Simulation summary

According to r²SCAN+SOC, the (110) surface of ScPt2In (Fm-3m) (9.2 Å film) has a density of states within about 0.2 eV of the Fermi energy of 0.395 states/eV per atom.
According to PBEsol, a (110) slab of MgZrPtAg intermetallic (F4̄3m, no. 216) (7.0 Å slab) has a density of states within about 0.2 eV of the Fermi energy of 0.688 states/eV per atom.
At the mBEEF level, a (100) slab of lanthanum bismuth antimonide LaBi₂Sb₂ (Cmcm, no. 63) (9.0 Å slab) shows a density of states within about 0.2 eV of the Fermi energy of 0.579 states/eV per atom.
According to r2SCAN, a (010) slab of dinickel silicide (Ni₂Si) (Pmmn, no. 59) (9.4 Å slab) has a density of states within about 0.2 eV of the Fermi energy of 0.609 states/eV per atom.
At the r2SCAN level, a (110) slab of Sc₂ZnAl intermetallic (P4/mmm, no. 123) (7.0 Å slab) shows a density of states within about 0.2 eV of the Fermi energy of 0.813 states/eV per atom.
At the HSE06 level, CoCu intermetallic (R3̄m, no. 166) shows a density of states within about 0.2 eV of the Fermi energy of 0.338 states/eV per atom, a spin polarization ratio near the Fermi energy of -35.13 % and a largest on-site spin moment of 1.986 Bohr magnetons.
At the PBEsol level, a (110) slab of Nb₈Ni intermetallic (I4/mmm, no. 139) (20.3 Å slab) shows a density of states within about 0.2 eV of the Fermi energy of 1.085 states/eV per atom.
According to HSE06, Mn₃Co₂ intermetallic (C2/c, no. 15) has a density of states within about 0.2 eV of the Fermi energy of 0.849 states/eV per atom.